Relaxed structures from a DFT study of the gas-phase reaction MoO2Br2 + Si(NH2)(OSiH3)3 → MoO(OSi(OSiH3)3)(NH2)Br2; second reactant: a molecular model of an amino group on oxide, surface modeled: silicon oxynitride

They can include metastable forms and fragments. Learned potentials proposed many of the starting structures.

A free molecule (2 Br, 11 H, 1 Mo, 1 N, 5 O and 4 Si atoms, singlet), relaxed in ωB97X-D3(BJ):
24
pbc="F F F"
Mo -1.654 -0.422 1.5
Br -1.212 1.927 2.259
Br -1.325 -2.614 0.303
N -0.667 -1.073 2.971
H 0.342 -1.112 3.042
H -1.131 -1.431 3.798
O -3.202 -0.604 1.992
O -1.625 0.337 -0.234
Si -0.099 0.521 -0.793
O 0.304 2.043 -1.056
Si 0.535 3.553 -0.439
H 1.366 3.481 0.786
H -0.766 4.199 -0.156
H 1.259 4.325 -1.48
O 0.181 -0.334 -2.12
Si -0.453 -1.532 -3.065
H -0.112 -1.194 -4.469
H 0.171 -2.827 -2.707
H -1.923 -1.591 -2.903
O 0.749 -0.116 0.479
Si 2.033 -1.165 0.537
H 2.016 -1.773 1.891
H 3.283 -0.387 0.364
H 1.93 -2.21 -0.501
